## tetragonal SrYGa$_4$ (100) [I$\bar{4}$m2], thickness t = 6.3 Å
MACE-MPA-0 (machine-learned potential) results
surface formation energy: 0.9 J m⁻²

## trigonal SrBeAsH (11$\bar{2}$0) [P3m1], thickness t = 9.9 Å
PBEsol results
surface formation energy: 0.9 J m⁻²